Task: estimate the PBEsol result for P substituting for Ru at the Σ3 (112)[1-10] symmetric tilt grain boundary in RuAl with the CsCl structure (Γ = 1/0.87 atoms/nm²) (remark: not checked against measurements).
Answer: solute segregation energy to the energetically preferred site from a substitutional site in bulk RuAl (negative if bound) -1.07 eV